First-principles data

RPBE on r²SCAN geometries gives Mo diffusing interstitially in NV [P-6m2, no. 187] (remark: not checked against measurements; a lower path may be missing) a migration energy in the (001) plane of 2.31 eV, an upper bound on the migration barrier for three-dimensional diffusion of 2.87 eV, a formation energy of the highest transition state for Mo migration, referenced to bulk Mo of 12.34 eV and a migration barrier for purely interstitial diffusion, without occupying a host lattice site of 1.57 eV.

optB86b-vdW on r²SCAN geometries predicts that Li diffusing interstitially in NTa [P-6m2, no. 187] (remark: not checked against measurements) has a migration barrier in all three dimensions of 5.47 eV and a formation energy of the highest transition state for Li migration, referenced to bulk Li of 8.54 eV.

optB86b-vdW on r²SCAN geometries predicts that Si diffusing interstitially in B2Ta [P6/mmm, no. 191] (remark: not checked against measurements; a lower path may be missing) has a migration energy in the (001) plane of 3.50 eV, an upper bound on the migration barrier for three-dimensional diffusion of 3.62 eV, a formation energy of the highest transition state for Si migration, referenced to bulk Si of 11.26 eV and a migration barrier for purely interstitial diffusion, without occupying a host lattice site of 0.44 eV.

RPBE on r²SCAN geometries gives Ge diffusing interstitially in Si2W [I4/mmm, no. 139] (remark: not checked against measurements) a migration energy in the (001) plane of 2.08 eV and a migration barrier in all three dimensions of 2.80 eV.

optB86b-vdW on r²SCAN geometries gives vacancy-assisted Au migration in C2SiTi3 [P6_3/mmc, no. 194] (Si-site substitutional–vacancy pair, vacancy also on the Si site) (remark: not checked against measurements; activation energies built on it missed their lab check) a migration energy in the (001) plane of 0.59 eV and an energy of the highest solute–vacancy exchange transition state above the lowest-energy solute–vacancy pair of 0.22 eV.

r2SCAN predicts that Au diffusing interstitially in rutile O2Sn [P4_2/mnm, no. 136] (path: the lowest for long-range travel along one line, charge +1) (remark: not checked against measurements) has a migration energy of 0.20 eV, a ΔV_m (> 0 if the migration barrier rises under compression) of -2.8 Å3, a slope of migration energy vs. tensile biaxial strain in the (001) plane of 77 meV/% and a change in migration barrier per unit tensile strain, uniaxial stress along [100] of 15 meV/%.

r2SCAN predicts that Ga migration by the interstitial mechanism in Ta2C [P-3m1] (remark: not checked against measurements) has a migration energy in the (001) plane of 3.48 eV, an upper bound on the migration barrier for three-dimensional diffusion of 3.89 eV and a formation energy of the highest transition state for Ga migration, referenced to bulk Ga of 8.51 eV.

RPBE on r²SCAN geometries gives Sb migration by the interstitial mechanism in Ta4N3 [I4/mmm] (vacancy-ordered rock-salt structure) (remark: not checked against measurements; a lower path may be missing) a migration energy in the (001) plane of 3.79 eV, an upper bound on the migration barrier for three-dimensional diffusion of 4.56 eV and a formation energy of the highest transition state for Sb migration, referenced to bulk Sb of 11.55 eV.

PBEsol on r²SCAN geometries predicts that Ir migration by the vacancy mechanism in HfC [Fm-3m] (on C's site, paired with a vacancy of C) (remark: not checked against measurements; activation energies built on it missed their lab check) has a migration barrier in all three dimensions of 3.22 eV and an energy of the highest solute–vacancy exchange transition state above the lowest-energy solute–vacancy pair of 1.31 eV.

RPBE predicts that diffusion of the interstitial C in bulk B20 CoSi (remark: the same calculation in r2SCAN missed its lab check) has an E_m of 0.50 eV.

HSE06 predicts that vacancy-assisted diffusion of substitutional Al on Ca sites in α-CaF2 (path: the lowest for long-range travel, charge -1) (remark: not checked against measurements) has a migration energy of 1.48 eV.

RPBE on r²SCAN geometries gives Re diffusing interstitially in NTi [Fm-3m, no. 225] (remark: not checked against measurements) a migration barrier in all three dimensions of 1.22 eV and a formation energy of the highest transition state for Re migration, referenced to bulk Re of 11.54 eV.

RPBE on r²SCAN geometries gives Li migration by the interstitial mechanism in Mo3Si [Pm-3n] (remark: not checked against measurements) a migration barrier in all three dimensions of 0.41 eV and a formation energy of the highest transition state for Li migration, referenced to bulk Li of 5.44 eV.

RPBE on r²SCAN geometries gives vacancy-assisted Na migration in NNb2 [P-31m, no. 162] (Nb-site substitutional–vacancy pair, vacancy also on the Nb site) (remark: not checked against measurements; activation energies built on it missed their lab check) a migration energy in the (001) plane of 3.51 eV, an upper bound on the migration barrier for three-dimensional diffusion of 3.77 eV and an energy of the highest solute–vacancy exchange transition state above the lowest-energy solute–vacancy pair of 1.37 eV.

DD-PBE0 predicts that diffusion of the O self-interstitial along the Σ13 (510)[001] symmetric tilt grain boundary in rock-salt MgO (with charge -2) (remark: the same calculation in r2SCAN missed its lab check; no finite-size charge correction; a carrier is delocalized, so it depends on the cell's size; not relaxed in its magnetic state; may depend on the cell's width) has an activation energy for migration along [1-50] of 5.55 eV and a lowest activation energy for migration along the boundary minus that in the bulk of 0.17 eV.

PBEsol on r²SCAN geometries gives vacancy-assisted Zn migration in CMo [P-6m2, no. 187] (Mo-site substitutional–vacancy pair, vacancy also on the Mo site) (remark: not checked against measurements; activation energies built on it missed their lab check) a migration energy in the (001) plane of 3.21 eV, an upper bound on the migration barrier for three-dimensional diffusion of 3.97 eV and an energy of the highest solute–vacancy exchange transition state above the lowest-energy solute–vacancy pair of 1.59 eV.